RhTe6Cl3 (space group R-3c) / r2SCAN+D4 / magnetic moment per atom: 0.00 μB per atom